amorphous Ga-Zn mixed oxide with a molar Ga-to-Zn ratio of 1:1, O atom (bonded to 1 Ga and 2 Zn; 2.72 Å from the defect) at an O vacancy holding one H (charge -1; as H on metal; the missing O was bonded to 2 Ga and 1 Zn; nearest metals Ga at 1.8 Å, Ga at 1.8 Å, Zn at 2.4 Å, Zn at 3.0 Å and Zn at 3.3 Å) / HSE06 on r2SCAN geometries (remark: such values missed their lab check; a learned potential made the glass; metals trap two of the electrons) / ¹⁷O quadrupole coupling C_Q (eQV_zz/h) 5.49 MHz
MgZnO<sub>2</sub> (Pmc21) with 6.25% of the Zn sites occupied by W (1.3×10²¹ cm⁻³), ordered alloy, periodic array of neutral dopants, at the undoped r2SCAN lattice, site symmetry 1, no spin-orbit coupling / HSE06 on r2SCAN geometries (remark: not checked against measurements; another form is close in energy, and other methods may prefer it) / theoretical mean energy of the lowest majority-spin W d level in the gap above the valence band edge 2.01 eV / theoretical bottom of the lowest majority-spin W d level in the gap (above the valence band edge) 2.01 eV / theoretical top of the lowest majority-spin W d level in the gap above the valence band edge 2.02 eV / occupancy of the lowest-lying majority-spin W d gap state 100 % / share on W of the lowest majority-spin W d level in the gap 76 %
tetragonal perovskite TiBaO<sub>3</sub>, vanadium on the Ba site / HSE06 (remark: the perfect host is probably unstable at 0 K; this method missed its lab check) / highest stable charge state 3 e / lowest value of q among the stable charge states 0.00 e
interstitial H near the interface of Al2O3 on cation-terminated In0.5Ga0.5As(001), 4.3 Å into the In0.5Ga0.5As from interface 1, the upper cation-terminated (001) face of In0.5Ga0.5As against Al2O3, bonded to 1 As at charge +1, bonded to 1 Ga at charge -1 / HSE06 (remark: one site in one model; one charge is only metastable; its depth differs with its charge; this method missed its lab check; includes rebonding) / vertical transition level relative to the valence band maximum of In<sub>0.5</sub>Ga<sub>0.5</sub>As, q = 0 → +1 0.60 eV / Franck-Condon shift in the final state of the 0 → +1 charge transition 0.49 eV / mass-weighted structural difference between the equilibrium geometries in charge states +1 and 0 9.8 amu^½ Å